Simulation summary

compound, symmetry, system, method, remark, result
rhombohedral Ba3Cr2S6, R-3c, "N incorporated on the S sublattice, on 1 of 24 sublattice sites", r2SCAN, not the ground state, total magnetization of the cell 23 μB; largest atomic spin magnetic moment 3.485 μB
CaPd4In2, -, "slab cut parallel to the (100) plane, thickness t ≈ 12 Å (ordered-cell indices), Sr substitution at the outermost Ca sites", HSE06, -, computed Eg 0.00 eV